DFT results

formula & symmetry & functional & remark & result \\
\hline
Be$_{3}$EuO$_{4}$ & P-62c & r²SCAN & the magnetic order is undecided & largest atomic moment 6.77 μB; magnetisation 1.01 T; lead of parallel spins over the best other order 1 meV per magnetic atom \\
Fe$_{2}$TiZrSb$_{2}$ & P-4m2 & r2SCAN+rVV10 & the magnetic order is undecided & largest atomic moment 1.90 μB; magnetisation 0.00 T; size of the spin polarisation at Fermi level 0.0 % \\